Simulation summary

Calculations on HgFeCl<sub>2</sub> in C2/m, no. 12 with r2SCAN+U+rVV10 yield a calculated smallest direct gap of 1.13 eV and a calculated energy gap including spin-orbit interaction of 0.63 eV. Calculations on CsCrP<sub>2</sub>Se<sub>4</sub>S<sub>3</sub> in C2, no. 5 with r2SCAN+rVV10 yield a calculated smallest direct gap of 1.95 eV. With HSE06, we obtain for CsHgScCl<sub>6</sub> in P312, no. 149 a calculated smallest direct gap of 4.07 eV, a calculated energy gap including spin-orbit interaction of 4.04 eV and a calculated direct band gap with SOC of 4.04 eV. Calculations on CsH<sub>2</sub>ClF<sub>8</sub> in P-1, no. 2 with HSE06 yield a calculated smallest direct gap of 3.98 eV and a calculated energy gap including spin-orbit interaction of 3.97 eV. With HSE06, we obtain for Ni<sub>3</sub>MnCr<sub>2</sub>(PO<sub>4</sub>)<sub>6</sub> in R3, no. 146 a calculated smallest direct gap of 0.25 eV. Calculations on NaGdAs2O7 in C2 with HSE06 yield a calculated smallest direct gap of 5.75 eV. Calculations on Yb<sub>2</sub>RhRuO<sub>6</sub> in C2/m, no. 12 with HSE06 yield a calculated smallest direct gap of 1.50 eV. Calculations on KCdRuCl<sub>6</sub> in P312, no. 149 with HSE06 yield a calculated smallest direct gap of 2.06 eV.